A Ga atom (bonded to 4 O; 3.84 Å from the defect) at interstitial H (charge -1; as H on metal; nearest metals In at 1.8 Å, In at 2.0 Å, Ga at 3.0 Å, Ga at 3.0 Å and In at 3.1 Å) in amorphous form of InGaZnO$_{4}$ was studied in r²SCAN (remark: such values missed their lab check; a learned potential made the glass; usually not the lowest form at this charge; includes a lasting rearrangement of the glass), where its ⁷¹Ga C_Q equals 8.4 MHz and its η$_{Q}$ equals 0.78.